DFT results

* Zr8Ni [I4/mmm]: GGA-PBEsol calculated E_gap 0.00 eV